Simulation summary

| Compound | Space group | System | Method | Result |
|---|---|---|---|---|
| LiLuNiSn | F-43m | -1% biaxial strain in the (001) plane | r2SCAN meta-GGA | strain energy E_s 1.945 meV atom⁻¹; average in-plane stress (tensile positive) -1.916 GPa |
| Sr6S5Se | C2/m, no. 12 | +0.75% biaxial strain in the (001) plane | DFT (PBEsol) | strain energy E_s 0.862 meV atom⁻¹; average in-plane stress (tensile positive) 0.674 GPa |
| Sr3PbSe4 | P4/mmm, no. 123 | +1% biaxial strain in the (001) plane, other dimensions held | r2SCAN meta-GGA | strain energy E_s 2.287 meV atom⁻¹; average in-plane stress (tensile positive) 1.163 GPa |
| zinc-blende CdTe | F-43m, no. 216 | +1.6% uniaxial strain along [110] | MS2 | strain energy E_s 1.026 meV atom⁻¹; uniaxial stress (+ tensile, − compressive) 0.606 GPa |
| BeNaAgSiSe4 | I-4, no. 82 | -1.6% uniaxial strain along [110] | DFT (PBEsol) | strain energy E_s 0.449 meV atom⁻¹; uniaxial stress (+ tensile, − compressive) -0.410 GPa |
| 27R-SiC | R3m, no. 160 | +1.6% biaxial strain in the (0001) plane | EDIP (force field) | strain energy E_s 8.237 meV atom⁻¹; average in-plane stress (tensile positive) 7.800 GPa |
| ordered Si0.5Sn0.5 | R-3m, no. 166 | -1% uniaxial strain along [0001] | MACE-MPA-0 (machine-learned potential) | strain energy E_s 0.716 meV atom⁻¹; uniaxial stress (+ tensile, − compressive) -0.846 GPa |
| Ca2MgN2 | C2/m, no. 12 | -1% biaxial strain in the (001) plane | r²SCAN+D3(BJ)-ATM | strain energy E_s 1.775 meV atom⁻¹; average in-plane stress (tensile positive) -1.686 GPa |
| CaMg2Bi2 | P-3m1, no. 164 | +1.5% biaxial strain in the (0001) plane, other dimensions held | DFT-LDA | strain energy E_s 4.416 meV atom⁻¹; average in-plane stress (tensile positive) 1.580 GPa |
| InGa3AsBi3 | Amm2, no. 38 | +1% biaxial strain in the (001) plane | GAM | strain energy E_s 0.876 meV atom⁻¹; average in-plane stress (tensile positive) 0.479 GPa |
| RaSr2Se3 | P-3m1, no. 164 | +2% biaxial strain in the (11-20) plane | r²SCAN+D3(BJ)-ATM | strain energy E_s 6.734 meV atom⁻¹; average in-plane stress (tensile positive) 1.577 GPa |
| ordered Sc0.5In0.5N | P4/nmm, no. 129 | +1.5% biaxial strain in the (001) plane | r2SCAN meta-GGA | strain energy E_s 5.193 meV atom⁻¹; average in-plane stress (tensile positive) 4.683 GPa |
| SnSiO4 | Cmmm | +3% biaxial strain in the (010) plane, other dimensions held | r2SCAN meta-GGA | strain energy E_s 38.99 meV atom⁻¹; average in-plane stress (tensile positive) 20.09 GPa |
| Ca3SeC3 | Cmmm | +1.5% uniaxial strain along [010], other dimensions held | MS1 | strain energy E_s 2.381 meV atom⁻¹; uniaxial stress (+ tensile, − compressive) 2.505 GPa |
| Ga4As2BiP | I-4 | +1.6% biaxial strain in the (110) plane, other dimensions held | AM05 | strain energy E_s 5.549 meV atom⁻¹; average in-plane stress (tensile positive) 2.173 GPa |
| Ca4ZnO5 | I4, no. 79 | +3.6% shear strain between [001] and [110] | MACE-MPA-0+D3(BJ) (machine-learned potential) | strain energy E_s 3.662 meV atom⁻¹; shear stress 2.523 GPa |
| LiCa2AgBr6 | R3, no. 146 | +3% uniaxial strain along [1-100] | DFT (PBEsol) | strain energy E_s 1.629 meV atom⁻¹; uniaxial stress (+ tensile, − compressive) 0.625 GPa |
| herzenbergite (SnS) | - | -3% biaxial strain in the (001) plane | DFT (PBEsol) | strain energy E_s 7.821 meV atom⁻¹; average in-plane stress (tensile positive) -1.778 GPa |
| NaCl-type SnSe | - | +2.4% uniaxial strain along [110] | r2SCAN meta-GGA | strain energy E_s 2.908 meV atom⁻¹; uniaxial stress (+ tensile, − compressive) 1.449 GPa |
| ordered MgS0.5Se0.5 | R-3m, no. 166 | -3% biaxial strain in the (0001) plane, other dimensions held | r2SCAN meta-GGA | strain energy E_s 21.15 meV atom⁻¹; average in-plane stress (tensile positive) -6.297 GPa |
| ScCa2BiO6 | R3, no. 146 | +1.12% shear strain between [0001] and [11-20] | r2SCAN meta-GGA | strain energy E_s 0.381 meV atom⁻¹; shear stress 0.823 GPa |
| Ba5Ta4O15 | P-3m1 | -1.6% uniaxial strain along [1-100] | DFT (PBEsol) | strain energy E_s 2.370 meV atom⁻¹; uniaxial stress (+ tensile, − compressive) -3.385 GPa |
| RbScO2 | P63/mmc | -1% uniaxial strain along [1-100] | PET-OMAD-S (machine-learned potential) | strain energy E_s 0.853 meV atom⁻¹; uniaxial stress (+ tensile, − compressive) -1.924 GPa |
| ordered Sr0.5Ca0.5S | P4/mmm, no. 123 | +1.5% biaxial strain in the (001) plane | r2SCAN meta-GGA | strain energy E_s 4.494 meV atom⁻¹; average in-plane stress (tensile positive) 1.922 GPa |